First-principles data

We ran RPBE//rev-vdW-DF2 on the reaction Al(CH3)2F* → Al(CH3)2* + F* on Al/Rh-terminated RhAl(110) (remark: the top lies below the separated reactants or products) and found that its energy barrier for the surface reaction from the adsorbed initial state is 0.65 eV and its E_TS relative to the gas-phase reactant is -0.09 eV.

We ran RPBE//rev-vdW-DF2 on the reaction Al(N(CH3)2)I2* → AlI2* + N(CH3)2* on Al/Sc-terminated Al3Sc(111) and found that its energy barrier for the surface reaction from the adsorbed initial state is 0.70 eV and its E_TS relative to the gas-phase reactant is -0.26 eV.